{"compound": "Zr2Al2O7 in non-crystalline form", "system": "one Ar atom, at one cell's bottleneck, in a ring of 4 Al, 1 Zr and 5 O atoms, centred 1.76 Å from the nearest atom of the undisturbed glass, closest contact Ar to O 2.34 Å", "method": "r2SCAN on r2SCAN+rVV10 geometries", "remark": "not checked against measurements; a learned potential made the glass; bonds of the glass change; a lower path may be missing", "barrier to permeation (highest point of the easiest path through the glass, relative to the free gas) [eV]": 5.85, "barrier to diffusion (highest point of the easiest path through the glass, relative to the lowest site) [eV]": 4.29}
{"compound": "amorphous Y2Si2O7", "system": "one H2O molecule, at one cell's bottleneck, in a ring of 3 Y, 3 Si and 6 O atoms, centred 1.67 Å from the nearest atom of the undisturbed glass, closest contact H to O 1.72 Å", "method": "r2SCAN on r2SCAN+rVV10 geometries", "remark": "not checked against measurements; a learned potential made the glass; for the intact gas, which may also react with the glass; a lower path may be missing", "barrier to permeation (highest point of the easiest path through the glass, relative to the free gas) [eV]": 1.46, "barrier to diffusion (highest point of the easiest path through the glass, relative to the lowest site) [eV]": 2.94}
{"compound": "Al3O3N in non-crystalline form", "system": "one N2 molecule, at one cell's bottleneck, in a ring of 6 Al and 6 O atoms, centred 0.77 Å from the nearest atom of the undisturbed glass, closest contact N to Al 1.92 Å", "method": "r2SCAN+rVV10", "remark": "not checked against measurements; a learned potential made the glass; bonds of the glass change; for the intact gas, which may also react with the glass; a lower path may be missing", "barrier to permeation (highest point of the easiest path through the glass, relative to the free gas) [eV]": 4.84, "barrier to diffusion (highest point of the easiest path through the glass, relative to the lowest site) [eV]": 3.78, "zero-point correction to the barrier to permeation [eV]": 0.07}
{"compound": "H-containing amorphous SiBCN (8 at.% H, simulated as Si28B24N54C8H10)", "system": "one Xe atom, at one cell's bottleneck, in a ring of 5 Si, 2 B, 2 C and 5 N atoms, centred 1.78 Å from the nearest atom of the undisturbed glass, closest contact Xe to B 2.46 Å", "method": "rev-vdW-DF2 on r2SCAN+rVV10 geometries", "remark": "not checked against measurements; the glass is a bond-switching model", "barrier to permeation (highest point of the easiest path through the glass, relative to the free gas) [eV]": 3.00, "barrier to diffusion (highest point of the easiest path through the glass, relative to the lowest site) [eV]": 3.52}